{"formula": "heavily In-doped Si₃Ge (P-4m2) with 6.25% substitution on the Ge sublattice (7.5×10²⁰ cm⁻³)", "case": "ordered alloy, neutral dopants in a periodic supercell, undoped r2SCAN lattice parameters, without SOC", "xc": "TASK on r2SCAN geometries", "remark": "not checked against measurements", "shift of the valence band edge on doping (aligned at the host's cores) [eV]": 0.171, "spectral weight kept by the valence band edge [%]": 91, "share of the valence band edge on In [%]": 5.7, "shift of the conduction band edge on doping (aligned at the host's cores) [eV]": 0.061, "spectral weight kept by the conduction band edge [%]": 97, "share of the conduction band edge on In [%]": 2.3}
{"formula": "c-Si (Fd-3m) containing 1.5×10²¹ Bi atoms per cm³ on lattice sites (3.12 at.%)", "case": "periodically repeated neutral dopants, lattice constants fixed at the undoped r2SCAN values, no SOC", "xc": "TASK on r2SCAN geometries", "remark": "not checked against measurements", "shift of the valence band edge on doping (aligned at the host's cores) [eV]": -0.047, "spectral weight kept by the valence band edge [%]": 97, "share of the valence band edge on Bi [%]": 6.8, "shift of the conduction band edge on doping (aligned at the host's cores) [eV]": -0.217, "spectral weight kept by the conduction band edge [%]": 78, "share of the conduction band edge on Bi [%]": 12}
{"formula": "3C-SiC crystal (F-43m) with 1.8×10²¹ antimony atoms per cubic centimeter incorporated on 3.7% of its silicon sites", "case": "periodically repeated neutral dopants, lattice constants fixed at the undoped r2SCAN values, no SOC", "xc": "LAK on r2SCAN geometries", "remark": "not checked against measurements", "shift of the valence band edge on doping (aligned at the host's cores) [eV]": -0.067, "spectral weight kept by the valence band edge [%]": 99, "share of the valence band edge on Sb [%]": 2.0, "shift of the conduction band edge on doping (aligned at the host's cores) [eV]": -0.152, "spectral weight kept by the conduction band edge [%]": 99, "share of the conduction band edge on Sb [%]": 9.5}
{"formula": "Ge (Fd-3m) with Tl on 3.12% of the Ge sites (1.4×10²¹ cm⁻³)", "case": "periodic array of neutral dopants, at the undoped r2SCAN lattice, no spin-orbit coupling, conduction band edge taken at L", "xc": "TASK on r2SCAN geometries", "remark": "not checked against measurements", "shift of the valence band edge on doping (aligned at the host's cores) [eV]": 0.295, "spectral weight kept by the valence band edge [%]": 88, "share of the valence band edge on Tl [%]": 6.7, "shift of the conduction band edge on doping (aligned at the host's cores) [eV]": 0.104, "spectral weight kept by the conduction band edge [%]": 92, "share of the conduction band edge on Tl [%]": 2.1}